DFT results

GaTeBr (space group P3m1)
functional: r2SCAN+D4
magnetic moment: 0.00 μB/atom

Ag3Al2Si3BO12 (space group P2_1, monoclinic)
functional: HSE06
computed band gap: 4.09 eV

VN (space group P63/mmc), (20-23) surface
functional: r²SCAN
surface energy: 2.58 J/m2

LaTaC2 (space group Pnma, orthorhombic)
functional: r²SCAN
volume: 15.7 Å³/atom

hafnon (HfSiO4), ion: O, by: vacancy, directions: 3
functional: r2SCAN (on a learned potential's structures, which DFT didn't relax again where its forces were small, with any size correction from that potential's own relaxations)
remark: here with no correction for the supercell's size
migration barrier for O by vacancies in all three directions: 0.97 eV

OsSbS (space group P2_1/c, monoclinic)
functional: r2SCAN+rVV10
density: 10.28 g/cm³
energy above competing phases: -50 meV/atom
cohesive energy: 5.11 eV/atom
experiment: density 10.35 g/cm³ (arsenopyrite type, 298 K, X-ray density)

Cs4PtSn9 (space group Cmme, orthorhombic)
functional: r2SCAN+rVV10
magnetic moment: 0.00 μB/atom

NiPd3Si4 (space group P2_1/m, monoclinic)
functional: r²SCAN
volume: 14.1 Å³/atom

LaCuZn4 (space group P-6m2, hexagonal)
functional: r²SCAN
volume: 17.3 Å³/atom

Ba4CuAsS3 (space group P63/mmc)
functional: HSE06
computed band gap: 1.03 eV

Ti2V5W5Cd6 (space group Pmma)
functional: r²SCAN
formation energy: -0.03 eV/atom

RbGd2AlTa2O10 (space group P21/c)
functional: r2SCAN+rVV10
bulk modulus: 101 GPa